First-principles data

Compound, Space group, Case, Functional, Remark, Result
gaseous MoFCl2, -, name: dichlorofluoromolybdenum, binary-encounter-Bethe (BEB) theory on Hartree-Fock orbitals with an ωB97M-V threshold, not checked against measurements; Hartree-Fock's electronic state may differ from DFT's, total electron-impact ionization cross section at 70 eV 10.7 Å²; total electron-impact ionization cross section at 100 eV 10.6 Å²; total electron-impact ionization cross section at 200 eV 8.70 Å²; total electron-impact ionization cross section at 500 eV 5.25 Å²; total electron-impact ionization cross section at 1000 eV 3.22 Å²
amorphous form of InGaZnO4, -, "O atom (of a hydroxyl; neighbours Zn at 1.98 Å (which has 4 O), In at 2.20 Å (6 O), In at 2.46 Å (6 O); H at 0.980 Å; 0.98 Å from the defect) at interstitial H (charge +1; as a hydroxyl; nearest metals Zn at 2.4 Å, In at 2.7 Å, In at 2.9 Å, Zn at 2.9 Å and In at 2.9 Å)", r2SCAN with half a core hole, such values missed their lab check; a learned potential made the glass; includes a lasting rearrangement of the glass, shift of the onset of the O K-edge absorption (relative to the same atom without the defect) 1.78 eV; shift of the centroid of the O K-edge absorption (relative to the same atom without the defect) 1.23 eV
a free-standing (-101) film of 8 cation layers cut from monoclinic (P21/c) ZrO2, -, "1×2 cell, bare", r2SCAN+rVV10, not checked against measurements, polar displacement of the cations relative to the anions in the film's middle (in-plane magnitude) 0.040 Å; polar displacement of the cations relative to the anions in the film's middle (out-of-plane magnitude) 0.000 Å
α-quartz SiO2, P3221, "(C(O) + K(i)) complex, charge +1, C1 symmetry, local vibrational mode: the only one, an asymmetric Si-C-Si stretch, in a phonon gap", HSE06 at r2SCAN's lattice, "its lab check passed, but had no case like this", harmonic wavenumber 1038 cm-1
CHNH(a) → HCN(a) + H(a) on the Ru(10-11) facet, -, -, harmonic transition-state theory on r2SCAN+rVV10//rev-vdW-DF2, the same calculation in rev-vdW-DF2 missed its lab check on barriers, "log10 of the forward rate constant in s⁻¹ (200 °C) 2.7; log10 of the forward rate constant in s⁻¹ (300 °C) 4.6; log10 of the forward rate constant in s⁻¹ (400 °C) 5.9; log10 of the backward rate constant in s⁻¹ (300 °C, per site at unit coverages) 2.2"
cyclo[C(C)CCHCHCH]* ⟶ CHCHCHC(C)C* on NiSi(111) with mixed Ni/Si termination, -, -, r2SCAN+rVV10//rev-vdW-DF2, the same calculation in rev-vdW-DF2 missed its lab check; the surface itself rearranges, activation barrier from the adsorbed reactant 1.95 eV
the gas-phase dissociative ionization e⁻ + HfF(OH)3 → HfF(OH)2⁺ + OH + 2 e⁻, -, -, CCSD(T)//ωB97X-D3(BJ), not checked against measurements, thermochemical threshold energy at 0 K 12.64 eV
amorphous Al2O3 surface bearing 7.2 OH groups per nm², -, "reaction O-[C3H9Si]* + MoOF4 → O-MoOF3* + [C3H9Si]F at a full inhibitor layer of (dimethylamino)trimethylsilane (bound by SiMe3(NMe2) + H* → SiC3H9* + C2H7N; 2.7 per nm²), less one molecule per cell,, supercell area 1.11 nm², p_gas = 10 Pa", transition-state theory on optB88-vdW//r2SCAN+rVV10, not checked against measurements; an unconfirmed saddle; one patch of a glass that a learned potential made; the slab has a lower form; with estimated vibrations, log10 of the rate constant of the reaction from the adsorbed state in s⁻¹ (400 °C) 4.7
clean molybdenum (110) surface, -, "reaction Ru(tmm)(CO)3 → Ru(tmm)(CO)2* + CO* (Ru(tmm)(CO)3 = tricarbonyl(trimethylenemethane)ruthenium) at a full inhibitor layer of acetic acid (bound by AcOH → C2H3O* + O* + ½ H2; 3.9 per nm²), less one molecule per cell,, supercell area 1.54 nm², p_gas = 10 Pa", transition-state theory on r2SCAN+rVV10, "not checked against measurements; from a constrained structure, not a true saddle; the inhibitors move aside, over an unknown barrier; the top may be a constrained point on the way into the layer; with estimated vibrations", "log10 of the net rate per site in s⁻¹, ignoring competing reactions (150 °C) -9.1; log10 of the net rate per site in s⁻¹, ignoring competing reactions (250 °C) -8.0; log10 of the net rate per site in s⁻¹, ignoring competing reactions (350 °C) -7.2"
amorphous In-Ga-Zn oxide (In:Ga:Zn = 1:4:1), -, "Ga atom (neighbours O at 1.81, 1.85, 1.87 and 1.90 Å; nearest metal Ga at 3.19 Å; 6.79 Å from the defect) at an O vacancy holding one H (charge 0; as H on metal; the missing O was bonded to 1 In, 2 Ga and 1 Zn; nearest metals Ga at 1.8 Å, Zn at 2.1 Å, In at 2.3 Å, Ga at 2.5 Å and Ga at 3.5 Å)", LAK on r2SCAN geometries, not checked against measurements; a learned potential made the glass; it may ionize in a larger cell; the isotropic part lacks core polarization; this form is never the stable one in HSE06, isotropic ⁶⁹Ga hyperfine coupling 194 MHz; principal ⁶⁹Ga hyperfine value (smallest in size) 189 MHz; principal ⁶⁹Ga hyperfine value (middle in size) 190 MHz; principal ⁶⁹Ga hyperfine value (largest in size) 202 MHz
polar orthorhombic (Pca21) ZrO2 with Al on 6.25% of the cation sites and compensating vacancies on 1.56% of the O sites, -, "(111) film, biaxial strain ε = +1%, one quasi-random cation arrangement in a Zr30Al2O63 cell", r2SCAN+rVV10, not checked against measurements, mean static permittivity (at fixed strain) 28.9; static permittivity normal to the film (at fixed strain) 30.7; mean optical permittivity 4.93; static permittivity along the long axis a (at fixed strain) 21.3; static permittivity along b (at fixed strain) 29.7; static permittivity along the polar axis c (at fixed strain) 35.5
w-Ga0.75Sc0.25N:Al with Al at 16.7% of cation sites, -, "relaxed lattice parameters and positions (zero stress), one Ga28Sc12Al8N48 SQS, no configurational averaging", r2SCAN+rVV10, -, volume per cation site 23.65 Å³; c/a ratio 1.581; mean internal parameter u 0.3851
a-InGaZnO (In:Ga:Zn = 2:1:3), -, "Ga atom (with a share of the trapped electrons; neighbours O at 1.89, 1.93 and 1.96 Å; nearest metal In at 2.83 Å; 1.55 Å from the defect) at an O vacancy (charge 0; the missing O was bonded to 1 In, 2 Ga and 1 Zn; nearest metals Ga at 1.5 Å, In at 1.9 Å, Zn at 2.0 Å, Ga at 2.4 Å and In at 3.2 Å)", LAK on r2SCAN geometries, such values missed their lab check; a learned potential made the glass, quadrupole coupling C_Q of ⁷¹Ga -19.7 MHz; field-gradient asymmetry η 0.45
"Ni_4/θ-TaN(0001)-Ta (clean surface, Ta-terminated)", -, lowest-energy non-flat-lying structure, DFT (PBEsol), -, shortest Ni-Ni distance within the cluster 2.31 Å; shortest distance to a surface Ta atom 2.45 Å; net Bader charge on the cluster -1.54 e; net Hirshfeld spin moment on the cluster 0.7 μB; adhesion energy against the free cluster frozen in this shape (positive if bound) 11.94 eV
ZrSi, Cmcm, 0.2 at.% Si-rich, RPBE + dilute-defect thermodynamics, the same calculation in r2SCAN missed its lab check on diffusion in compounds; a lower path may exist, "effective activation energy at 300 °C of diffusion by the Zr vacancy, formation plus migration (along a) 3.83 eV; effective activation energy at 300 °C of diffusion by the Si antisite-vacancy pair, formation plus migration (along a) 3.06 eV; effective activation energy at 300 °C of diffusion by the Zr interstitial, formation plus migration (along a) 10.58 eV"
"clean strained Si(001)-(2×1), ε_∥ = −1.5%", -, "reaction In (adatom) + Si (top layer) → In (top layer) + Si (adatom) (an adatom's exchange into the top layer), cell cross-section 2.29 nm² parallel to the surface", r2SCAN+rVV10, not checked against measurements, activation barrier 1.76 eV; reverse barrier 0.79 eV
"a rearranged form of bare monoclinic HfO2(001), after adsorbing 8.5 HBr per nm²", -, 1.05 nm² cell, r2SCAN+rVV10, "a rebuilt layer, which a real surface needn't reach; from a provisional projection", mean ICOHP of the intact back bonds to Hf before the modification (surface O bonded to 1 H of the added atoms) -6.91 eV; mean ICOHP of the intact back bonds to Hf after the modification (surface O bonded to 1 H of the added atoms) -4.83 eV
amorphous GeSe2 network, -, "reaction Se-Se + HF → Se-F + H-Se of one molecule with one Se-Se bond, at one 2.36 Å bond picked as typical, with the attacked Se bonded to 1 Se and 1 Ge, and the leaving Se to 1 Ge and 1 Se at an angle of 98° to the bond", r2SCAN on r2SCAN+rVV10 geometries, "barely checked against measurements; a learned potential made the glass; probably about 0.2 eV too low, to judge by coupled cluster on molecules; the attacked bond doesn't fully break; a higher saddle may lie on the way", transition-state energy (relative to the free gas and the empty glass) 2.05 eV; activation barrier (from the molecule's lowest state beside the bond) 2.31 eV
a-In-Zn-O (In:Zn = 1:5) containing an H_i defect, -, "150-atom model no. 2, E_F = E_CBM, chemical potential from ½H2", HISS, a learned potential made the glass; not checked against measurements, "formation energy at the most stable site (charge +1) -1.06 eV; formation energy at the most stable site (charge -1, counting only the hydride at -1) 0.72 eV; formation energy at the most stable site (charge -1, as a hydroxyl beside two trapped electrons) 0.84 eV"
"O vacancy near the interface between amorphous HfO2 and monolayer WS2, HfO2 on top", -, "site in the amorphous HfO2 film, 3.2 Å off interface 1, CN = 3 (Hf)", TASK, one site in one model; shallow levels aren't counted; a lower structure may be missing, stable charge with the Fermi level at the VBM of monolayer WS2 2 e; stable charge with the Fermi level at the CBM of monolayer WS2 1 e
amorphous In-Ga-Zn oxide (In:Ga:Zn = 4:1:1), -, "Ga atom (bonded to 5 O at 1.90 to 2.07 Å), defect-free, quenched sample 4", LAK on r2SCAN geometries, such values missed their lab check; a learned potential made the glass, quadrupole coupling C_Q of ⁷¹Ga -11.6 MHz
gas-phase reaction InCp3 + H2O → InCp2(OH) + CpH, -, -, transition-state theory on ωB97M(2)//PBE0-D3(BJ), not checked against measurements; the saddle lies below the separated products; the barrier from the reactants' complex may be much higher, log10 of the rate per molecule in s⁻¹ under 100 Pa of the co-reactant (200 °C) -1.5; log10 of the rate per molecule in s⁻¹ under 100 Pa of the co-reactant (300 °C) -1.1; log10 of the rate per molecule in s⁻¹ under 100 Pa of the co-reactant (400 °C) -0.7
"F (interstitial) at the CSL interface between WSi2(110) (tetragonal) and TaN(0001) (WC prototype, Ta-terminated)", -, "area per solute 0.71 nm², supercell with 4:9 surface cells, rotation angle 0.2°, in-plane strains in TaN of 3.1% and 2.3%", DFT (PBEsol), "the same calculation in r2SCAN missed its lab check; an idealized interface, with no sites tried inside the TaN; the conductor would break within itself first", Rice-Wang change in the work of separation per solute atom (negative if embrittling) (solute on the TaN fracture surface) -3.68 eV
isolated neutral Os–Pt atom pair, -, "lowest state found, referenced to the free atoms", scalar-relativistic CCSD(T), "not checked against measurements; lacks spin-orbit coupling, which matters here", interaction energy (1.8 Å apart) 2.881 eV
cubic InAs, F-43m, Si(i) defect, hybrid DFT (HSE06), -, "distance from the Si atom to its nearest neighbour, As (charge +2) 2.54 Å"
gas-phase reaction AlH2F → AlF + H2, -, -, transition-state theory on r2SCAN-D4//ωB97M-V with Lindemann falloff, the same calculation in ωB97M-V missed its lab check on main-group rates; the program warned about an electronic state, "log10 of the rate constant in s⁻¹ (300 °C, in 100 Pa of N2) -17.2"
gas-phase dissociative ionization e⁻ + CuCp(OH) → CuCp + OH⁺ + 2 e⁻, -, -, ωB97M-V//ωB97X-D3(BJ), not checked against measurements; the double hybrid and the other functionals disagree, thermochemical threshold energy at 0 K 15.80 eV
TiSi2, Fddd, "free-standing 1.07 nm thick (001) film, with a the shortest axis and c the longest, 5 atomic layers, with 5.1 O atoms/nm² adsorbed in an ordered layer on the top face, 300 K, current along [1-10]", RPBE on rescaled r2SCAN geometries, not checked against measurements; for the clean film: functionals differ widely on its moments, ratio to the clean film's ballistic conductance (along the same crystal direction) 1.13
trimethylchlorosilane adsorbed on clean RuO2(110), -, associative (non-dissociative) adsorption at 0.85 nm⁻², r2SCAN+rVV10, "this method missed its lab check; the slab's magnetism is unchecked; the slab's magnetism is probably much exaggerated; at best metastable, as a reacted form is lower in r2SCAN+rVV10", adsorption energy (negative if bound) -1.44 eV
Si(ads) on the CrB-type YSi(010) surface (Y termination), -, "lowest-energy termination, no surface reconstruction", DFT (r2SCAN), not checked against measurements; this ideal face wouldn't be stable in equilibrium, Vineyard attempt frequency (across [001]) 61 THz; magnitude of the saddle's imaginary frequency (across [001]) 4.6 THz
tetragonal (P42/nmc) Hf0.5Zr0.5O2 with Si on 6.25% of the cation sites, -, "clamped to the polar phase's (111) plane at -2% biaxial strain, in its own lowest orientation, one quasi-random Hf15Zr15Si2O64 cell", DFT (r2SCAN), "not checked against measurements; the tetragonal cell is distorted, and is tetragonal only on average", mean optical permittivity 4.74
Ti2CN, I41/amd, "H trapped at a vacancy of C, H next to 6 Ti, one N atom moved from its own site to a site of C, including the vacancy's formation, H taken from H2 gas, removed C referred to the pure element", DFT (r2SCAN), not checked against measurements, solution energy (without zero-point energy) 0.74 eV; solution energy (with zero-point energy) 0.75 eV